Simulation summary

Ni1 P4 (space group #14) by derived from the RPA on formation and cohesion (on r²SCAN's orbitals) → formation energy of a compound per P atom by the RPA -0.24 eV
Al2TeS2 (space group Cc), (201) surface by DFT (r2SCAN) (remark: perhaps lowered by a distortion) → surface energy 0.31 J/m2
Sb1 Sc4 Te4 (space group #12) by derived from VASP (r²SCAN) and from the RPA on formation and cohesion (on r²SCAN's orbitals) → excess of the RPA's formation energy over the functional's 0.047 eV per atom
Cu9 Mn3 Sb7 Sc2(10-10) surface (space group #174) by DFT (r2SCAN) → surface energy 0.57 J/m2